shorted MIM structure with VN(001) plates and a (001)-oriented P4mm PbTiO3 insulator, 16 cation planes thick, ending in TiO2 below and PbO above, rock-salt VN strained to fit the film, abrupt single-domain model, polarized away from the top interface; r²SCAN+rVV10 (remark: not checked against measurements; the electrode is strained by up to 5.3%; sensitive to the k-mesh; carriers spilled into the film in r2SCAN+rVV10, so barriers and fields reflect a pinned band edge, not the interface); electric displacement field (D) at the film midplane: 89.5 μC cm⁻²